DFT (PBEsol) run on BaCd2LaSn2 (P-3m1), on the lattice of BaLaAu2Sn2 finished: average DOS within approximately ±0.2 eV of the Fermi level = 0.512 states/eV per atom, direction-averaged ω_p = 2.990 eV, ħω_p,ab = 3.548 eV, Drude plasma frequency for light polarized along c = 1.279 eV, direction-averaged ρλ = 25.51 10⁻¹⁶ Ω m², (ρλ)_ab = 18.59 10⁻¹⁶ Ω m²
BEEF-vdW run on AuHg3Pt2 (P4/mmm), at 3 GPa finished: average DOS within approximately ±0.2 eV of the Fermi level = 0.319 states/eV per atom
DFT-LDA run on AlCu3Zn2 (Cmmm) finished: average DOS within approximately ±0.2 eV of the Fermi level = 0.203 states/eV per atom
HSE06 hybrid DFT run on AgPd2Zn (P4/mmm) finished: average DOS within approximately ±0.2 eV of the Fermi level = 0.197 states/eV per atom, Voigt–Reuss–Hill shear modulus = 44.75 GPa, Young's modulus (Voigt–Reuss–Hill average) = 120.4 GPa, elastic constant C11 = 178.7 GPa, elastic constant C12 = 90.62 GPa, elastic constant C13 = 120.5 GPa
r²SCAN+rVV10 run on Ge2Mo5Si3 (P4/mmm) finished: average DOS within approximately ±0.2 eV of the Fermi level = 0.933 states/eV per atom
r²SCAN+SOC run on AuCuGa (P3m1) finished: average DOS within approximately ±0.2 eV of the Fermi level = 0.282 states/eV per atom, mean carrier speed at the Fermi energy = 9.393 10⁵ m/s
LAK run on GaMgNiRu (F-43m) finished: average DOS within approximately ±0.2 eV of the Fermi level = 0.372 states/eV per atom, mean carrier speed at the Fermi energy = 6.118 10⁵ m/s
rSCAN run on OPTiY (P4/nmm), on the lattice of YRuPO finished: average DOS within approximately ±0.2 eV of the Fermi level = 0.399 states/eV per atom
DFT (PBEsol) run on Ge4HfNi2Ta (P4mm) finished: average DOS within approximately ±0.2 eV of the Fermi level = 0.762 states/eV per atom
r2SCAN meta-GGA run on CuMg6Pd2 (P-3m1) finished: average DOS within approximately ±0.2 eV of the Fermi level = 0.344 states/eV per atom
rMS-RPBEl run on F4Tl2V (I4/mmm), +2.4% biaxial strain in the (001) plane finished: average DOS within approximately ±0.2 eV of the Fermi level = 0.241 states/eV per atom, spin polarization near the Fermi level = 95.76 %, largest single-site spin moment (m_max) = 2.657 μB
WC run on Co5MnPd2 (I4/mmm) finished: average DOS within approximately ±0.2 eV of the Fermi level = 1.077 states/eV per atom, spin polarization near the Fermi level = -59.30 %, largest single-site spin moment (m_max) = 3.213 μB
DFT (PBEsol) run on SSc2 (P-3m1), on the lattice of Sc2Se finished: average DOS within approximately ±0.2 eV of the Fermi level = 1.064 states/eV per atom, mean carrier speed at the Fermi energy = 2.120 10⁵ m/s, direction-averaged ω_p = 2.504 eV, ħω_p,ab = 2.481 eV, Drude plasma frequency for light polarized along c = 2.551 eV, direction-averaged ρλ = 20.31 10⁻¹⁶ Ω m²
r²SCAN+SOC run on BaGa2Pt2Sr (P-3m1) finished: average DOS within approximately ±0.2 eV of the Fermi level = 0.556 states/eV per atom
HSE06 hybrid DFT run on Rh3TiZr2 (P4/mmm) finished: average DOS within approximately ±0.2 eV of the Fermi level = 0.732 states/eV per atom
DFT (PBEsol) run on Co3MoRu3Ti (P4mm) finished: average DOS within approximately ±0.2 eV of the Fermi level = 1.136 states/eV per atom, Voigt–Reuss–Hill shear modulus = 132.2 GPa, Young's modulus (Voigt–Reuss–Hill average) = 342.5 GPa, elastic constant C11 = 389.8 GPa, elastic constant C12 = 224.2 GPa, elastic constant C13 = 223.1 GPa